| compound | symmetry | method | bulk modulus K [GPa] |
|---|---|---|---|
| AuSbTe3 | R3m | r2SCAN+D4 | 63 |
| willemite (Zn2SiO4) | - | PBEsol | 133 |
| AlGaHgSiAs4 | I-4, #82 | r2SCAN | 71 |
| Sc5MgO8 | F-43m, #216 | r2SCAN | 163 |
| PdMg4CaLi | Cmcm, #63 | PBEsol | 38 |
| CuPd2Li3H9 | R-3m, #166 | r2SCAN | 50 |
| InScCuS4 | Imma, #74 | r2SCAN+rVV10 | 82 |
| Mn3As | I-4, #82 | r2SCAN | 66 |
| TaSrN2 | R-3m, #166 | PBEsol | 199 |
| Pt3Zr5 | P6_3/mcm, #193 | r2SCAN | 154 |
| CdSe2 | Pnnm, #58 | r2SCAN+rVV10 | 59 |
| NiO2 | Pa-3, #205 | r2SCAN+U | 182 |
| FeOF | Pmn2_1, #31 | r2SCAN | 150 |
| Ti2CaO4 | Cmcm, #63 | r2SCAN | 195 |
| Cu3Au-type Cu3Pt | - | r2SCAN | 190 |
| CuSrAsF | P4/nmm, #129 | r2SCAN+rVV10 | 71 |
| Ti5O | Immm | r2SCAN | 145 |
| Zn2MgBi3O8 | P-1, #2 | r2SCAN | 77 |
| ThB12 | Fm-3m, #225 | r2SCAN | 234 |
| SnTiF6 | P1, #1 | r2SCAN | 18 |
| SnIn2CdN4 | Pmn2_1, #31 | r2SCAN+rVV10 | 140 |
| In4AuTe2 | P-3m1, #164 | r2SCAN+rVV10 | 29 |
| SnY3B | Pm-3m, #221 | PBEsol | 70 |
| TaZrPbTlO6 | R3m, #160 | r2SCAN | 145 |
| V2Hg3O6 | P-1, #2 | r2SCAN | 36 |
| Pt5SbTe2 | I4/mmm, #139 | r2SCAN+D4 | 66 |
| GaIrSi | Aea2, #41 | r2SCAN | 176 |
| Ni3MnTi2Sb3 | Imm2, #44 | r2SCAN | 128 |
| VO(SO4) | P4 | r2SCAN+U | 55 |
| zincblende BePo | F-43m, #216 | r2SCAN | 51 |
| Ga4Zn9Te11 | Pm, #6 | r2SCAN+rVV10 | 50 |
| YLuKSbO6 | C2, #5 | r2SCAN | 59 |